Calculated properties

PBEsol gives YGdO3 [P3m1] (-1% uniaxial strain along [1-100]) an avg. transverse strain ε$_{T}$ of 0.445 %.